DFT results

r2SCAN meta-GGA predicts that YPt2Ge2 in C2/m has an yttrium 4d density of states at the Fermi energy per eV per yttrium atom of 0.45, a platinum 5d density of states at the Fermi energy per eV per platinum atom of 0.29, a germanium 4s density of states at the Fermi energy per eV per germanium atom of 0.037 and a germanium 4p density of states at the Fermi energy per eV per germanium atom of 0.23. r2SCAN meta-GGA gives CdPrTl in No. 194 a bulk modulus of 58 GPa. r2SCAN meta-GGA predicts that Ta2SeS2 in P21/m has a tantalum 5d occupation number per atom of 4.0, an occupied Ta 5d band centre relative to E_F of -3.39 eV, a selenium 4p occupation number per atom of 4.5, an occupied Se 4p band centre relative to E_F of -4.45 eV, a sulfur 3p occupation number per atom of 4.4 and an occupied S 3p band centre relative to E_F of -4.57 eV. r2SCAN meta-GGA gives AgBa2CuF2S2 in No. 115 a hole eff. mass (ab plane) of 0.93 m0.